Crystal & Case & Theory & Remark & Effective coordination number of Mg & Mean bond length of Mg [Å] & Effective coordination number of Hf & Mean bond length of Hf [Å] & Effective coordination number of O & Mean bond length of O [Å] \\
\hline
P42/nmc-phase HfO2 whose cation sites are 6.25% Mg and whose O sites are 3.12% vacant, the vacancies compensating the dopant & in-plane lattice fixed to the polar phase's (111) plane at -2% biaxial strain, most stable orientation of this phase, one Hf30Mg2O62 special quasirandom structure & r²SCAN+rVV10 & the tetragonal cell is distorted, and is tetragonal only on average & 4.9 & 2.065 & 6.4 & 2.121 & 3.3 & 2.119 \\